First-principles data

With r2SCAN meta-GGA, we obtain for a Ga atom (bonded to 4 O; 3.18 Å from the defect) at an O vacancy holding two H (charge +2; as one H on metal and a hydroxyl; the missing O was bonded to 2 In, 1 Ga and 1 Zn; nearest metals Ga at 1.9 Å, In at 2.2 Å, In at 2.6 Å, Zn at 2.6 Å and Zn at 3.5 Å) in low-density a-InGaZnO₄ model with ρ = 4.75 g·cm⁻³ (remark: not checked against measurements; a learned potential made the glass; without the cell's charged background, about 0.2 eV higher per unit of positive charge; with the core hole its sign may differ) an initial-state Ga 1s binding energy relative to the average for gallium in the defect-free film of 0.33 eV and a ΔEB(Ga 1s, initial state) with respect to the same site in the defect-free cell of 0.09 eV.
Calculations on an O atom (neighbours Ga at 1.82 Å (which has 4 O), Ga at 1.84 Å (4 O), Zn at 2.12 Å (4 O); 2.24 Å from the defect) at an O vacancy (charge +2; the missing O was bonded to 1 Ga and 3 Zn; nearest metals Zn at 1.9 Å, Zn at 2.4 Å, Ga at 2.8 Å, Zn at 3.0 Å and Zn at 3.1 Å) in amorphous 1:3:6 indium-gallium-zinc oxide with LAK on r²SCAN geometries (remark: such values missed their lab check; a learned potential made the glass) yield a C_Q(¹⁷O) of 5.14 MHz and an asymmetry parameter η of the electric field gradient tensor of 0.15.
Calculations on the reaction SiCl2CH3* → CH3* + SiCl2* on Ni-terminated δ-Ni2Si(100) (axes b < a < c) with r²SCAN+rVV10//rev-vdW-DF2 (remark: the same calculation in rev-vdW-DF2 missed its lab check) yield an activation energy from the adsorbed reactant of 0.88 eV.
Calculations on the surface reaction TiBr₂* + H* ⟶ TiBr* + HBr* on the N/Ti-terminated TiN(100) slab with optB88-vdW//rev-vdW-DF2 (remark: the same calculation in rev-vdW-DF2 missed its lab check; freeing the products takes more than this barrier; probably too high; only an estimate, as no saddle converged; a reactant or product has no intact minimum) yield an activation energy relative to the separately adsorbed reactants of 2.65 eV.
With HSE06 hybrid DFT, we obtain for C in an interstitial position (Cᵢ) in monoclinic hafnium dioxide (charge -1, spin 1/2, about C1 symmetry, nucleus: O with 3 Hf at 2.03 to 2.15 Å, 2.65 Å from the atom with the most spin) (remark: this charge is never the stable one) a ¹⁷O principal hyperfine coupling constant (smallest in magnitude) of -8.44 MHz, an intermediate-magnitude principal value of the ¹⁷O hyperfine tensor of -8.57 MHz, a ¹⁷O HFC principal value Aii (greatest in magnitude) of -26.3 MHz and an A_iso^core(¹⁷O) of 4.72 MHz.
With r²SCAN+rVV10, we obtain for atomic Cl adsorbed on 4H-SiC(0001), with one H on each top Si atom (coverage 1.02 per nm², reacted: HCl (with H from the surface, unbound)) (remark: not checked against measurements; other products may be lower) a reactive chemisorption energy, gas-phase reference (negative = exothermic) of -0.92 eV.
Calculations on acetylacetone (enol) adsorbed on bare AlN(10-10) (coverage 1.08 per nm², reacted: split into C5H7O2 (on Al and N) and H (on N), 1 O-H bond opened) with HSE06-D3//r²SCAN+rVV10 (remark: not checked against measurements; other products may be lower) yield a reactive chemisorption energy, gas-phase reference (negative = exothermic) of -5.21 eV.
Calculations on Fe on Si's site in diamond cubic Si (space group Fd-3m) (charge -1, 1 unpaired electron, no free-carrier scattering) with HSE06 (partly with r²SCAN force constants) + T-matrix and Boltzmann transport (remark: the same calculation in r2SCAN missed its lab check on dopants that give free carriers; leaves out scattering by the defect's spin or reorientation; rough, as its electronic state depends on the k-points) yield a defect concentration nd that lowers κL by 10% at 300 K of 6.8e+17 per cm³ and a defect concentration nd that lowers κL by 50% at 300 K of 2.1e+19 per cm³.
With DFT-LDA, we obtain for wurtzite AlN with 16.7% In on the cation sublattice ((0001)-oriented film at +3% biaxial strain, single Al₄₀In₈N₄₈ special quasirandom structure) (remark: the same calculation in r2SCAN+rVV10 missed its lab check) an electronic dielectric constant in the basal plane of 5.00 and an out-of-plane optical dielectric constant (parallel to c) of 5.17.
With r2SCAN meta-GGA, we obtain for an O atom (bonded to 1 In, 1 Ga and 1 Zn; 2.59 Å from the defect) at an O vacancy (charge 0; the missing O was bonded to 3 In and 1 Ga; nearest metals Ga at 1.7 Å, In at 2.2 Å, In at 2.5 Å, In at 2.6 Å and Zn at 3.1 Å) in amorphous In-Ga-Zn oxide (In:Ga:Zn = 1:3:2) (remark: not checked against measurements; a learned potential made the glass; with the core hole its sign may differ) an initial-state O 1s binding energy relative to the average for oxygen in the defect-free film of 0.01 eV and a ΔEB(O 1s, initial state) with respect to the same site in the defect-free cell of 0.12 eV.
With B2GP-PLYP-D3(BJ)//ωB97X-D3(BJ), we obtain for gaseous RuO⁺ (doublet, cation of: ruthenium monoxide) (remark: a ground state's spin is unsure) an E_elec(S = 3/2) − E_elec(S = 1/2) of 0.03 eV.
Calculations on anatase TiO2 with 2 Sc for Ti and 2 interstitial H in 8 formula units (lowest arrangement found, stress-free, space group P-1, the ideal anatase cell's axes a ≤ b, single domain at 0 K and fixed strain) with DFT (PBEsol) (remark: the same calculation in r2SCAN+rVV10 missed its lab check) yield a mean zero-frequency dielectric permittivity ε(0) of 39.7, a static κ along the a axis of 50.9, a static relative permittivity along the b axis of 49.0 and a static k value in the c direction of 19.2.
Calculations on an intermediate of the gas-phase ligand exchange Co(acac)2 + BH3 → CoH(acac) + BH2OC(CH3)(CHC(CH3)(O)) (quartet, with both the old and the new bonds; acac: acetylacetonate) with ωB97X-D3(BJ) yield a S_rel (298 K, 1 bar, separated reactants as zero) of -129.6 J/(mol K), a Co–B distance for the extra bond between the two reactants of 2.48 Å, a Co-B Mayer bond order (extra bond between the reactants) of 0.20, an overall charge on the first reactant's atoms by Hirshfeld (stockholder) partitioning of 0.26 e and a sum of atomic spin populations over the first reactant of 2.93.
With ωB97M-V/C-PCM//B3LYP-D4, we obtain for aqueous-phase scission of the silicon–oxygen bond in Si(OSiH₃)(OH)₂-OSiH₃ (a molecular model for SiO₂) by HCl (associative route in 1 M pre-associated etchant with 3 extra explicit solvent waters) (remark: this method missed its lab check) a Δ‡G at 25 °C (greatest increase from the reactants or any preceding local minimum) of 84.1 kJ mol⁻¹ and a log10 of the Eyring rate constant per bond (s⁻¹) at 25 °C and 1 M preassociated etchant of -1.9.
With LAK on r²SCAN geometries, we obtain for an O atom (bonded to 3 Ga at 1.85 to 1.92 Å) in amorphous Ga-Zn oxide (Ga:Zn = 5:1) (defect-free, quenched sample 1) (remark: such values missed their lab check; a learned potential made the glass) a C_Q(¹⁷O) of 5.69 MHz.
With r²SCAN ΔSCF on r²SCAN+rVV10 geometries, we obtain for an O atom (in H3HfO3; bonded to H and Hf; accepting an H bond from O; one of 3 alike) of the adsorbed product of the step O-HfCl(OH)2* + H2O → O-Hf(OH)3* + HCl (earlier: HfCl4 binds at O-H and loses Cl as HCl, then H2O replaces the grafted group's Cl with OH, releasing HCl (twice)) on (101)-oriented α-cristobalite SiO₂ with a single-silanol surface concentration of 4.9 × 10¹⁴ cm⁻² (coverage 0.61 × 10¹⁴ cm⁻²) (remark: its lab check passed, but had no case like this; the product may have lower forms) an O 1s core-level binding energy (CLBE, from the surface's pre-adsorption vacuum level, aligned to one measured peak) of 537.72 eV, an O 1s relative binding energy (substrate line set to zero) of -0.25 eV, an O 1s initial-state shift vs. the substrate line of -0.27 eV and a final-state contribution to the O 1s core-level shift relative to the substrate peak of 0.02 eV.
Calculations on Al on Ta's site in a stack of amorphous Al2O3 between TaN(001) electrodes with 4.8 more O per nm² (in the electrode's outer plane at interface 1, at a site bonded to 5 N + 1 O, 8.0×10¹³ per cm²) with DFT (PBEsol) (remark: one site in one model; not checked against measurements) yield a formation energy at the electrode's Fermi level (against fcc Al and bcc Ta) of -0.12 eV.
Calculations on a free-standing (100) film of 6 cation layers cut from polar orthorhombic (Pca21) HfO2 (polar axis c, 1×2 cell, bare, doped with 1 Ti for Hf per 51 Å² cell, dopants in the second cation layer) with one-shot HSE06 on r²SCAN+rVV10 orbitals and geometries (remark: not checked against measurements; the k-mesh can miss a band edge) yield an ionization energy of the surface near the dopants of 8.41 eV, an ionization energy at the surface far from the dopants of 8.42 eV, an electron affinity χ on the dopant side of 3.40 eV, an EEA at the face opposite the dopant side of 3.41 eV and a computed bandgap (counting any surface states) of 5.0 eV.
With r2SCAN meta-GGA, we obtain for wurtzite AlN co-doped with Sr (8.33% of cation sites) and Sn (8.33% of cation sites) (single-domain, fully relaxed Al₄₀Sr₄Sn₄N₄₈ supercell, one special quasi-random structure) (remark: not checked against measurements) an elastic stiffness coefficient c11 (Voigt notation) of 322 GPa, an elastic stiffness coefficient c12 (Voigt notation) of 125 GPa, an elastic stiffness coefficient c13 (Voigt notation) of 104 GPa, an elastic stiffness coefficient c33 (Voigt notation) of 314 GPa and an elastic stiffness coefficient c44 (Voigt notation) of 95 GPa.
Calculations on a F atom occupying an As lattice site (F_As) in ZB gallium(III) arsenide (q = +2, F relaxed off-site, no electron–phonon scattering) with PBEsol (partly with r²SCAN force constants) + T-matrix and Boltzmann transport (remark: the same calculation in r2SCAN missed its lab check on dopants that give free carriers; the defect's scattering is probably a little low) yield a defect concentration nd that lowers κL by 10% at 300 K of 3.8e+18 per cm³ and a defect concentration nd that lowers κL by 50% at 300 K of 6.2e+19 per cm³.
Calculations on the gas-phase reaction e + AlFI → AlF + I⁺ + 2e with B2GP-PLYP-D3(BJ)//ωB97X-D3(BJ) (remark: not checked against measurements) yield a thermochemical threshold Eth(0 K) of 11.78 eV.
Calculations on the reaction SiHCl3(g) → SiHCl2* + Cl* (dissociative adsorption; SiHCl2 goes to the As atom and Cl to the Si atom) at the two atoms of one dimer (bare Si and bare As) on otherwise H-saturated Si(001)(2×1) (A = 2.36 nm² per surface cell) with transition-state theory on HSE06-D3(BJ)//r²SCAN+rVV10 (remark: r2SCAN+rVV10 missed its lab check on barriers) yield a log10 r (r in s⁻¹ per free site), from the gas phase at 1 Torr and 400 °C of -2.0, a log10 r (r in s⁻¹ per free site), from the gas phase at 1 Torr and 600 °C of -1.2, a log10 r (r in s⁻¹ per free site), from the gas phase at 1 Torr and 800 °C of -0.6, a log10 r (r in s⁻¹ per free site), from the gas phase at 1 Torr and 1000 °C of -0.2, a log10 k (s⁻¹) for barrier crossing from the adsorbed state, 400 °C of 5.6 and a log10 k (s⁻¹) for barrier crossing from the adsorbed state, 600 °C of 7.1.
Calculations on the gas-phase protolysis Ni(CH2CHCH2)Cp + HCOOH → Ni(HCOO)Cp + CH3CHCH2 with ωB97X-D3(BJ) (remark: spin-contaminated) yield an activation entropy ΔS‡ at 298 K and 1 bar for the singlet pathway from isolated reactants of -165.9 J/(mol K) and a ZPVE term in the enthalpy barrier for the singlet channel with respect to infinitely separated reactants of -10.9 kJ mol⁻¹.
Calculations on the gas-phase dissociative electron attachment e⁻ + cyclohexanone → C6H9O (SMILES O=C1[CH]CCCC1) + H⁻ with CCSD(T)//ωB97X-D3(BJ) (remark: not checked against measurements) yield a thermochemical threshold Eth(0 K) of 3.18 eV.